With TM, we obtain for trigonal InAl$_{2}$N$_{3}$ in P-3m1, trigonal a calculated minimum direct band gap of 2.980 eV.
Calculations on rhombohedral Ba$_{2}$BiSbO$_{6}$ in R-3, rhombohedral (+2% biaxial strain in the (0001) plane, other dimensions held) with hybrid DFT (HSE06) yield a calculated minimum direct band gap of 3.814 eV.